Simulation summary

Q: What does r2SCAN meta-GGA give for an Al-for-Ga substitution (next to 4 Co and 4 Fe) in tetragonal Co3 Fe1 Ga4 (P4/mmm, No. 123) (12.5% Al) (remark: doubtful: the cells may be in different spin or electronic states, so their differences needn't come from the stated change)?
A: The electronic DOS in a window of about ±0.4 eV centered on the Fermi energy is 0.455 states/eV per atom, the spin polarisation of the electronic states near the Fermi level is -23.82 %, the net spin magnetization integrated over the cell is 2.728 Bohr magnetons and the maximum atom-resolved spin moment is 2.236 Bohr magnetons.

Q: What does HSE06 hybrid DFT give for a neutral P interstitial in YbP (Fm-3m) (32-atom cell)?
A: The electronic DOS in a window of about ±0.4 eV centered on the Fermi energy is 0.962 states/eV per atom.

Q: What does DFT (PBEsol) give for the (100) tetragonal Ge2 Mn1 Sc2 surface (P4/mbm, No. 127) (6.5 Å film) (remark: not the ground state)?
A: The work function is 3.56 eV.

Task: estimate the optB88-vdW result for a Pt-for-Au substitution in orthorhombic Au1 Ba2 Sn3 (Fmmm, No. 69) (1 in 4).
Answer: electronic DOS in a window of about ±0.4 eV centered on the Fermi energy 0.439 states/eV per atom

Q: What does HSE06 hybrid DFT give for CaRu2BSnSi (P4mm)?
A: The theoretical E_gap is 0.00 eV.

Q: What does r2SCAN+SOC give for trigonal Cu3 In4 Ni5 (P3m1, No. 156)?
A: The electronic DOS in a window of about ±0.4 eV centered on the Fermi energy is 0.537 states/eV per atom.

Task: estimate the r2SCAN meta-GGA result for La2GaAl4Si (Amm2) (remark: doubtful: the k-mesh, or the interpolation on it, may be too coarse).
Answer: lattice constant a 4.500 Å, lattice constant b 6.655 Å and lattice constant c 11.54 Å

Task: estimate the r2SCAN meta-GGA result for the (110) tetragonal Ni1 Y2 Zn1 surface (P4/mmm, No. 123) (9.7 Å film).
Answer: electronic DOS in a window of about ±0.2 eV centered on the Fermi energy 0.764 states/eV per atom

Task: estimate the HSE06 hybrid DFT result for a neutral interstitial O atom in cubic V (vanadium metal) (Pm-3n, No. 223) (32-atom cell, from the pure elements) (remark: doubtful: it includes the strain energy of another functional's geometry).
Answer: E_f -4.32 eV

Q: What does HISS+SOC give for the (110) monoclinic Ba1 Cu1 Sc1 Te3 surface (P2_1/m, No. 11) (7.6 Å film)?
A: The CBM depth below vacuum is 2.72 eV.

Task: estimate the PET-OMAD-S (machine-learned potential) result for monoclinic Al4 As3 B2 Sb3 (Cm, No. 8).
Answer: formation energy 0.00 eV/atom

Q: What does OFR2 give for monoclinic Nb1 O5 V1 (P2_1/m, No. 11) (remark: doubtful: it includes the strain energy of another functional's geometry)?
A: The formation energy is -2.54 eV/atom.